First-principles data

ilmenite O$_{3}$SnTi / r²SCAN / fraction of tin s states at the valence band edge 43 %